Calculated properties

the thermal ALD process for CoSi2 with CoH(PF3)4 as the first precursor and SiH2I2 as the second reactant on Si-terminated CoSi2(111) (doses: 10 Pa for 2 s then 100 Pa for 10 s, with 5 s purges) was studied in a mean-field microkinetic model on RPBE//rev-vdW-DF2 (worse than guessing on published processes) (remark: this model missed its lab check; growth from the precursor alone may be false; no growth of CoSi2; that may be false, as this functional puts deposition too far uphill), where its net Co deposition per ALD cycle at 400 °C equals 0.00 atoms/nm² and its net Si deposition per ALD cycle at 400 °C equals 0.00 atoms/nm². thermal ALD of Co on Co(0001) from Co(acac)2, then chd (doses: 10 Pa for 2 s then 100 Pa for 10 s, with 5 s purges, acac: acetylacetonate, chd: 1,3-cyclohexadiene) was studied in a mean-field microkinetic model on r2SCAN+rVV10//rev-vdW-DF2 (worse than guessing on published processes) (remark: this model missed its lab check; the model has no sink for the precursor's carbon, so any that stays limits growth; the precursor may be bound too weakly, as this method favours another spin; saturation is unsure, as dense layers rebuild the surface; self-limited growth, with solid C favoured), where its net Co deposition per ALD cycle at 300 °C equals 1.3 atoms/nm² and its net Co deposition per ALD cycle at 400 °C equals 0.71 atoms/nm².